First-principles data

| Compound | Symmetry | System | Theory | Remark | Result |
|---|---|---|---|---|---|
| (111)-oriented CoSi$_{2}$ with a bare surface ending in the atomic planes Si, Co, Si | - | surface Si atom (bonded to 3 Co and Si, and to C of the adsorbate; level with the adsorbate-free surface's top heavy atom; one of 2 alike) beside intact adsorbed C2H2, areal coverage of 0.91 per square nanometer | r2SCAN on r2SCAN+rVV10 geometries | - | Bader charge of Si (ground state) 1.07 e; Bader charge of Si (with the core hole, counting its charge) 0.14 e |
| alpha-quartz silica | P3$_{2}$21 | C in an interstitial position, defect charge of +2 | r²SCAN | metastable, as the same atoms form a lower defect | Bader charge of Si (one atom 0.9 Å from the defect's centre) 3.09 e; Bader charge of O (one atom 1.7 Å from the defect's centre) -1.33 e; Bader charge of O (one atom 1.9 Å from the defect's centre) -1.60 e; Bader charge of O (one atom 2.0 Å from the defect's centre, the lower in value of 2 sorts there) -1.57 e; Bader charge of O (one atom 2.0 Å from the defect's centre, the higher in value of 2 sorts there) -1.34 e; Bader charge of O (one atom 2.6 Å from the defect's centre) -1.64 e |
| H–Si(100)(2×1) with one Si–H bond per dimer atom | - | surface Si atom (bonded to 3 Si, and to O of the adsorbate; level with the adsorbate-free surface's top heavy atom) beside reacted hexafluoroacetylacetone (enol) (turned into C5H3F6O2 (with H from the slab, on Si)), areal coverage of 0.85 per square nanometer | r2SCAN on r2SCAN+rVV10 geometries | other products may be lower | Bader charge of Si (ground state) 0.72 e; Bader charge of Si (with the core hole, counting its charge) -0.30 e |
| clean C54 TiSi$_{2}$(001) surface | - | surface Si atom (bonded to 2 Si and 3 Ti, and to N of the adsorbate; 0.1 Å below the adsorbate-free surface's top heavy atom; one of 2 alike) beside adsorbed atomic N, areal coverage of 0.64 per square nanometer | r2SCAN on r2SCAN+rVV10 geometries | the thin slab distorts; the surface is metastable, as it has a lower form | Bader charge of Si (ground state) 0.34 e; Bader charge of Si (with the core hole, counting its charge) -0.28 e; range of the initial-state Si 2p3/2 shifts over the like atoms (highest less lowest) 0.09 eV |
| β-silicon nitride | - | C atom occupying a N lattice site paired with a C atom occupying a Si lattice site, q = -1, 3-fold coordinated N site, host N–Si bond lengths 1.73–1.74 Å | r²SCAN | - | Bader charge of Si (mean over 3 atoms 3.3 Å from the defect's centre) 3.08 e; Bader charge of N (one atom 3.5 Å from the defect's centre) -2.32 e; Bader charge of Si (one atom 3.9 Å from the defect's centre) 3.07 e; Bader charge of N (one atom 4.1 Å from the defect's centre) -2.31 e; Bader charge of N (one atom 5.0 Å from the defect's centre) -2.32 e; Bader charge of N (one atom 5.1 Å from the defect's centre) -2.32 e |
| bare NiSi(010), in the setting Pnma, whose b is the shortest axis | - | surface Si atom (bonded to 4 Ni and Si, and to P of the adsorbate; 0.1 Å above the adsorbate-free surface's top heavy atom; one of 2 alike) beside reacted PH3 (split into PH2 (on Si) and H (on Si)), coverage 0.89 per nm² | r2SCAN on r2SCAN+rVV10 geometries | the thin slab distorts; the surface is metastable, as it has a lower form; other products may be lower | Bader charge of Si (ground state) 0.56 e; Bader charge of Si (with the core hole, counting its charge) -0.37 e; range of the initial-state Si 2p3/2 shifts over the like atoms (highest less lowest) 0.05 eV |
| 4H-silicon carbide | - | B atom occupying a Si lattice site paired with the C self-interstitial, 4H polytype, charge +1, on the Si site with 4 C at 1.88 to 1.89 Å, atom: Si with 4 C at 1.88 to 2.03 Å, 3.1 Å from the defect | r²SCAN | - | Bader charge of Si (ground state) 2.64 e; change in the Bader charge of Si (from the perfect crystal) -0.09 e |